Computed values

r2SCAN+rVV10 predicts that orthorhombic CsVO3 (caesium metavanadate) in Pbcm, no. 57 has a ρ of 4.13 g/cm^3, a signed distance to the hull of all other phases (positive above) of -22 meV atom⁻¹ and an atomisation energy per atom of 5.44 eV per atom.
r2SCAN+rVV10 gives monoclinic TlSnF3 in Cc, no. 9 a ρ of 6.68 g/cm^3, a signed distance to the hull of all other phases (positive above) of 8 meV atom⁻¹ and an atomisation energy per atom of 3.92 eV per atom.
r2SCAN+D4 predicts that trigonal PtTeSe in P3m1, no. 156 has a ρ of 9.75 g/cm^3, a signed distance to the hull of all other phases (positive above) of 16 meV atom⁻¹ and an electronic DOS g(E_F) of 0.29 per eV per atom.
r²SCAN predicts that Lu2NiIr in Fm-3m has a ρ of 13.75 g/cm^3, a signed distance to the hull of all other phases (positive above) of 5 meV atom⁻¹, an atomisation energy per atom of 5.87 eV per atom and an electronic DOS g(E_F) of 0.48 per eV per atom.
r2SCAN+rVV10 predicts that orthorhombic Li2CuAs in Cmcm, no. 63 has a ρ of 4.07 g/cm^3, a signed distance to the hull of all other phases (positive above) of 24 meV atom⁻¹, an atomisation energy per atom of 3.16 eV per atom and an electronic DOS g(E_F) of 0.01 per eV per atom.
rev-vdW-DF2 predicts that trigonal Bi2Po2Te in P-3m1, no. 164 has a ρ of 8.64 g/cm^3 and a signed distance to the hull of all other phases (positive above) of 11 meV atom⁻¹.
PBEsol predicts that orthorhombic WCrCo2B2 in Pmn2_1, no. 31 has a ρ of 11.04 g/cm^3 and an electronic DOS g(E_F) of 0.41 per eV per atom.
r²SCAN predicts that tetragonal MgGa in P4/mmm, no. 123 has a ρ of 4.24 g/cm^3, an atomisation energy per atom of 2.40 eV per atom and an electronic DOS g(E_F) of 0.312 per eV per atom.
r²SCAN predicts that HfPd in Pm-3m has a ρ of 13.12 g/cm^3, a signed distance to the hull of all other phases (positive above) of 87 meV atom⁻¹, an atomisation energy per atom of 5.87 eV per atom and an electronic DOS g(E_F) of 0.83 per eV per atom.
r²SCAN predicts that rhombohedral Tm6UO12 in R-3, no. 148 has a ρ of 9.44 g/cm^3 and a signed distance to the hull of all other phases (positive above) of -15 meV atom⁻¹.
r²SCAN gives alpha-UO3 in P-3m1 a ρ of 9.29 g/cm^3, a signed distance to the hull of all other phases (positive above) of 66 meV atom⁻¹ and an atomisation energy per atom of 6.67 eV per atom. Measurements on it find a density of 8.34 g/cm³ (α, hexagonal, X-ray).
r2SCAN+rVV10 predicts that orthorhombic Na7TaAs4 in Pmn2_1, no. 31 has a ρ of 3.79 g/cm^3, a signed distance to the hull of all other phases (positive above) of -64 meV atom⁻¹ and an atomisation energy per atom of 3.00 eV per atom.
r2SCAN+rVV10 predicts that LaBr4O2(ClO2) in P1 has a ρ of 4.36 g/cm^3, a signed distance to the hull of all other phases (positive above) of 240 meV atom⁻¹ and an atomisation energy per atom of 3.14 eV per atom.
r²SCAN gives orthorhombic NbPSe in Immm, no. 71 a ρ of 6.38 g/cm^3, a signed distance to the hull of all other phases (positive above) of 57 meV atom⁻¹, an atomisation energy per atom of 4.95 eV per atom and an electronic DOS g(E_F) of 0.35 per eV per atom.
r2SCAN+rVV10 gives tetragonal ZrSiSb in P4/nmm, no. 129 a ρ of 6.61 g/cm^3, a signed distance to the hull of all other phases (positive above) of 10 meV atom⁻¹, an atomisation energy per atom of 5.19 eV per atom and an electronic DOS g(E_F) of 0.33 per eV per atom.
r2SCAN+rVV10 predicts that cubic CaY3 in Pm-3m, no. 221 has a ρ of 3.61 g/cm^3, an atomisation energy per atom of 3.67 eV per atom and an electronic DOS g(E_F) of 0.82 per eV per atom.